1. Ca2AuGa (space group Fm-3m), (110) surface, 7.6 Å film: HSE06 (remark: doubtful: it includes the strain energy of another functional's geometry) specific surface energy 0.71 J/m²